First-principles data

compound	symmetry	method	zz component of the Y electric-field-gradient tensor in its principal axis system [×10²¹ V/m²]	ηQ(Y)
YMg₃Pt₁₂	P4/mmm, tetragonal	DFT-r2SCAN	-0.32	0.00